DFT results

r²SCAN run on amorphous 2:1:2 indium-gallium-zinc oxide, O atom (bonded to 3 In and 1 Zn; 2.97 Å from the defect) at interstitial H (charge +1; as a hydroxyl; nearest metals Zn at 2.4 Å, Zn at 2.4 Å, In at 2.5 Å, In at 2.6 Å and Ga at 2.7 Å) (remark: such values missed their lab check; a learned potential made the glass; the sign means little, as η is near 1) finished: quadrupole coupling C_Q of ¹⁷O = -1.52 MHz, field-gradient asymmetry η = 0.92
LAK on r2SCAN geometries run on amorphous ternary oxide containing gallium and zinc in a mole ratio of 5 to 1, O atom (bonded to 3 Ga at 1.82 to 1.88 Å), defect-free, melt-quenched sample 7 (remark: such values missed their lab check; a learned potential made the glass) finished: quadrupole coupling C_Q of ¹⁷O = 5.02 MHz